crystal  space group  functional  E(VB) − E(VB−1) [eV]
monoclinic SrTeS3  P21/m  r²SCAN+rVV10  0.60
rhombohedral ordered Cs0.5Rb0.5BF4  R-3m  DFT-r2SCAN  0.00
monoclinic C12H15Cl2O4P  P21  r²SCAN+rVV10  0.00
NaSr4Sb3O12  P21/c  DFT-r2SCAN  0.00
orthorhombic Rb2Cu2HfTe4  C222  r²SCAN+rVV10  0.46
orthorhombic LaIrO3  Pnma  DFT-r2SCAN  0.29
triclinic C11H15N5O3  P-1  r²SCAN+rVV10  0.16
monoclinic Ca4AsSe2I  P2/m  r²SCAN+rVV10  0.25
cubic Li6CaI8  Fm-3m  r²SCAN+rVV10  0.00
orthorhombic NbIBr3  Immm  r²SCAN+rVV10  0.00
SrBiO3  R-3  DFT-r2SCAN  1.39
scheelite-type LiYMo2O8  I-4  DFT-r2SCAN  0.00